First-principles data

At the r²SCAN molecular dynamics level, one impact of a neutral 25 eV Ar atom on α-cristobalite SiO2(101) with 4.9 single silanols per nm², after adding 2.5 HCl per nm² (incident along the normal, on a line that passes 1.64 Å from O 0.3 Å below the top and 1.97 Å from H at the top, slab at 0 K, depths below the host's highest atom, negative above it) (remark: the total energy wasn't well conserved; one trajectory, not a mean) shows a change in potential energy ΔU at t = 427.7 fs of 5.09 eV, a change in potential energy ΔU at t = 468.2 fs of 4.69 eV and a change in potential energy ΔU at t = 549.2 fs of 4.10 eV.